First-principles data

Q: What does PBEsol give for yttrium selenide fluoride (P6_3/mmc, hexagonal)?
A: The E_f is -2.89 eV atom⁻¹.

Task: estimate the r²SCAN result for CaGaN (P4/nmm, tetragonal).
Answer: E_f -0.87 eV atom⁻¹

Q: What does PBEsol give for GdTmIn (P6_3/mmc, hexagonal)?
A: The E_f is -0.46 eV atom⁻¹.

Task: estimate the LDA result for Mg2STe (P3m1) (remark: doubtful: it includes the strain energy of another functional's geometry).
Answer: E_f -1.12 eV atom⁻¹

Q: What does mBEEF give for CsSrIrH6 (F-43m, cubic)?
A: The E_f is -0.48 eV atom⁻¹.

Q: What does LDA give for AgGaI4 (I-4) (remark: doubtful: it includes the strain energy of another functional's geometry)?
A: The E_f is -0.70 eV atom⁻¹.

Task: estimate the OFR2 result for AgAs3 (R-3m, rhombohedral).
Answer: E_f 0.16 eV atom⁻¹

Task: estimate the TM result for RuRh2Pt (I-4m2).
Answer: E_f 0.00 eV atom⁻¹

Task: estimate the PBEsol result for ordered Mg0.5Hg0.5S (P3m1, trigonal).
Answer: E_f -0.81 eV atom⁻¹

Task: estimate the r²SCAN result for CsRbSe (P4/nmm, tetragonal).
Answer: E_f -1.26 eV atom⁻¹

Task: estimate the mBEEF result for Mg6SnAl (P4/mmm, tetragonal).
Answer: E_f -0.06 eV atom⁻¹

Task: estimate the r²SCAN result for GaAl3N3Bi (P3m1, trigonal) (remark: doubtful: it includes the strain energy of another functional's geometry).
Answer: E_f -1.03 eV atom⁻¹

Q: What does PBEsol give for LaIr2In2 (I4/mmm, tetragonal)?
A: The E_f is -0.23 eV atom⁻¹.

Task: estimate the PBEsol result for ordered Cd0.2Zn0.8S0.6Se0.4 (R3m, rhombohedral).
Answer: E_f -0.71 eV atom⁻¹

Task: estimate the HSE06 result for Rh3Al5 (P-6m2, hexagonal).
Answer: E_f -0.74 eV atom⁻¹

Task: estimate the PBEsol result for PbSb2SnO6 (R3).
Answer: E_f -1.28 eV atom⁻¹

Q: What does r²SCAN give for Ca2VO4 (Fd-3m, cubic)?
A: The E_f is -2.92 eV atom⁻¹.

Task: estimate the HSE06 result for La2Rh2Ag (P2/m, monoclinic).
Answer: E_f -0.70 eV atom⁻¹

Task: estimate the r²SCAN+SOC result for Ag2GeS3 (Cmc21).
Answer: E_f -0.31 eV atom⁻¹
Experiment gives it a formation enthalpy of -198 kJ/mol (298 K, EMF).

Task: estimate the LDA result for Ti2V3S4Se6 (P3m1, trigonal) (remark: doubtful: it includes the strain energy of another functional's geometry).
Answer: E_f -0.95 eV atom⁻¹

Task: estimate the PET-MAD-S 1.6 (machine-learned potential) result for Th4N4BrF3 (I4mm, tetragonal).
Answer: E_f -2.79 eV atom⁻¹

Task: estimate the r²SCAN result for Mg3AlB8 (P6/mmm, hexagonal).
Answer: E_f -0.19 eV atom⁻¹

Q: What does optPBE-vdW give for CaMg2P2O8 (P-3, trigonal)?
A: The E_f is -2.90 eV atom⁻¹.

Q: What does PBEsol give for Na2PbGeCl6 (R3, rhombohedral)?
A: The E_f is -1.34 eV atom⁻¹.

Task: estimate the MS-B86bl result for RbNS3 (R3m, rhombohedral) (remark: doubtful: it includes the strain energy of another functional's geometry).
Answer: E_f 0.07 eV atom⁻¹

Q: What does r²SCAN give for Be3CdS3Se (R3m, rhombohedral)?
A: The E_f is -0.94 eV atom⁻¹.

Q: What does PBEsol give for Cs2Na2CdP2 (R-3m, rhombohedral)?
A: The E_f is -0.28 eV atom⁻¹.

Task: estimate the SevenNet-0 (machine-learned potential) result for hafnium(III) nitride (P-62m, hexagonal).
Answer: E_f -1.54 eV atom⁻¹
When HfN (B1, Fm-3m) is measured, the formation enthalpy is -88.2 kcal/mol (298 K).

Q: What does mBEEF give for KHf2N3 (P-3m1, trigonal)?
A: The E_f is -1.56 eV atom⁻¹.

Task: estimate the PET-OMat-S (machine-learned potential) result for ordered Ba0.75Ca0.25 (Cmmm, orthorhombic).
Answer: E_f 0.03 eV atom⁻¹

Task: estimate the rev-vdW-DF2 result for Ag4AuSn (C2).
Answer: E_f -0.05 eV atom⁻¹

Task: estimate the r²SCAN+D3(BJ) result for Na2CdPbS2Se2 (Fmm2, orthorhombic) (remark: doubtful: it includes the strain energy of another functional's geometry).
Answer: E_f -0.77 eV atom⁻¹